Simulation summary

When a tetragonal sodium iridium arsenide NaIr2As2(001) slab (#139) (alternative termination) is calculated with r2SCAN, the surface energy is 0.33 J m-2.
We ran r2SCAN on PbCl2 (Fm-3m) and found that its net spin moment is 0.00 Bohr magnetons per atom.
We ran r²SCAN+rVV10 on olivine-type InLiO4Si and found that its net spin moment is 0.00 Bohr magnetons per atom.
We ran r²SCAN+rVV10 on PbHg(BO3)2 (R-3) and found that its mean atomic volume is 11.6 Å3/atom.